First-principles data

| formula | space group | case | method | calculated band gap [eV] |
|---|---|---|---|---|
| Li4ZrCO6 | C2 | on the lattice of Li4TiCO6 | PBE0 | 6.91 |